## Pt3Cu [Pmmm]
PBE results
a-axis length: 2.766 Å
lattice constant b: 3.916 Å
c-axis lattice parameter: 5.485 Å
mass per unit volume: 18.14 g/cm^3
mean nearest-neighbour distance: 2.710 Å
minimum interatomic distance: 2.678 Å

## tetragonal ordered Al0.375Ga0.625N [#119]
r2SCAN results
enthalpy of mixing ΔH_mix from the F-43m end members GaN and AlN: 1.544 meV per atom